Computed values

With HSE03+SOC, we obtain for TiRh2Al5 (Cm) (+1.6% uniaxial strain along [001]) an electronic DOS in a window of about ±0.2 eV centered on the Fermi energy of 0.401 states/eV per atom.

Calculations on BaO3Rh (P63/mmc) with LDA+SOC yield an electronic DOS in a window of about ±0.2 eV centered on the Fermi energy of 0.506 states/eV per atom.

Calculations on Cd4HfSc3 (P4/mmm) (lattice fixed to that of Sc3HfZn4) with optPBE-vdW yield an electronic DOS in a window of about ±0.2 eV centered on the Fermi energy of 1.082 states/eV per atom.

With DFT-LDA, we obtain for CoMoRu (P63/mmc) (+1.5% uniaxial deformation along [1-100]) an electronic DOS in a window of about ±0.2 eV centered on the Fermi energy of 0.697 states/eV per atom.

With DFT (PBEsol), we obtain for Fe5GeSi2 (I4/mmm) an electronic DOS in a window of about ±0.2 eV centered on the Fermi energy of 0.554 states/eV per atom, a near-EF spin polarization of 61.54 % and a maximum site-projected spin moment of 2.434 μ_B.

With r2SCAN+SOC, we obtain for CuY (Cmcm) (lattice fixed to that of YAu) an electronic DOS in a window of about ±0.2 eV centered on the Fermi energy of 0.826 states/eV per atom and an average Fermi velocity of 3.158 10⁵ m/s.

Calculations on C3Zr2 (Cmcm) with DFT (PBEsol) yield an electronic DOS in a window of about ±0.2 eV centered on the Fermi energy of 0.227 states/eV per atom.

Calculations on H6NaPrRu (F-43m) with DFT (PBEsol) yield an electronic DOS in a window of about ±0.2 eV centered on the Fermi energy of 1.090 states/eV per atom, a near-EF spin polarization of 100 % and a maximum site-projected spin moment of 1.909 μ_B.

With DFT (PBEsol), we obtain for Cu4Sn (R-3m) an electronic DOS in a window of about ±0.2 eV centered on the Fermi energy of 0.294 states/eV per atom.

Calculations on LaPb2PtSi (I4mm) with optB88-vdW yield an electronic DOS in a window of about ±0.2 eV centered on the Fermi energy of 0.403 states/eV per atom.

Calculations on InRuScTa (P4mm) (lattice fixed to that of ScZrRuIn) with DFT (PBEsol) yield an electronic DOS in a window of about ±0.2 eV centered on the Fermi energy of 1.032 states/eV per atom and an average Fermi velocity of 2.171 10⁵ m/s.

With DFT (PBEsol), we obtain for NiP3Rh4Sr2 (P-4m2) ((100) plane strained biaxially by +2%, remaining dimensions unchanged) an electronic DOS in a window of about ±0.2 eV centered on the Fermi energy of 0.770 states/eV per atom, a near-EF spin polarization of 0.06 %, a maximum site-projected spin moment of 0.322 μ_B and a direction-averaged in-plane stress σip (positive for tension) of 5.868 GPa.

Calculations on Ge2Si (I4/mcm) with AM05 yield an electronic DOS in a window of about ±0.2 eV centered on the Fermi energy of 0.417 states/eV per atom.

Calculations on SrRhIrGe2 (I-4m2) with N12 yield an electronic DOS in a window of about ±0.2 eV centered on the Fermi energy of 0.304 states/eV per atom.

With DFT (PBEsol), we obtain for CaSc2Pt3 (P4/mmm) (+3% uniaxial strain along [001]) an electronic DOS in a window of about ±0.2 eV centered on the Fermi energy of 0.530 states/eV per atom, a strain energy Es of 4.452 meV per atom and a uniaxial tensile stress (negative in compression) of 2.925 GPa.

Calculations on As4LaSc3 (Cmmm) with TM yield an electronic DOS in a window of about ±0.2 eV centered on the Fermi energy of 0.129 states/eV per atom.